Calculations on PbLaN (space group P4/nmm) with SCAN yield a mean density of states in a window of roughly ±0.2 eV centred on E<sub>F</sub> of 0.748 states/eV per atom.